Crystal; Case; Theory; Remark; Defect concentration giving ΔκL/κL,0 = −10% at 300 K [cm^-3]; Defect concentration giving ΔκL/κL,0 = −50% at 300 K [cm^-3]
ZnTe; B dopant on a Zn site, +1 charge state, excluding phonon scattering by free carriers; HSE06 (partly with r2SCAN force constants) + T-matrix and Boltzmann transport; "the same calculation in r2SCAN missed its lab check on dopants that give free carriers; the defect's scattering is probably a little low"; 3.2e+19; 4.6e+20